Computed values

compound & system & method & remark & energy change from the stoichiometric interface (relative to N2 at 0 K, uncorrected) [eV per N added] \\
\hline
short-circuited TaN(111)/Hf$_{0.5}$Zr$_{0.5}$O$_{2}$(001)/TaN(111) capacitor with a polar Pca2_1 film and Ta-terminated electrodes & cation-ordered alloy, 8 cation planes thick, rocksalt TaN coherently strained to the film, sharp interfaces, no domain walls, P with respect to cubic fluorite, nitrogen excess of 1/2 per outermost cation at the upper interface, P away from that interface & r2SCAN+rVV10 & not checked against measurements; an electrode reconstructed; an electrode reconstructed in the reference capacitor; includes any change in the interface's reconstruction & -4.17 \\
a shorted capacitor of wurtzite AlN (0001) between Ti-ended TiN(111) electrodes & 8 cation planes thick, rock-salt TiN strained to fit the film, abrupt single-domain model, with 1 N added for each outermost cation at its top interface, polarized away from the top interface & PBEsol on r2SCAN+rVV10 geometries & not checked against measurements; an electrode reconstructed; includes any change in the interface's reconstruction & -0.28 \\